According to HSE06+D3, TiCl<sub>2</sub>F [P4<sub>2</sub>/mmc, tetragonal] has a formation energy of -2.5 eV per atom.
According to PBE0, scheelite-type RbIO<sub>4</sub> has a magnetization M of 0.0 μ_B/atom.
At the r2SCANh level, SrZnO<sub>2</sub> [Pnma, orthorhombic] shows a formation energy of -2.3 eV per atom.
According to r2SCANh, LuBiO<sub>3</sub> [Cmc2<sub>1</sub>, orthorhombic] has a cell volume per atom of 15 Å3/atom.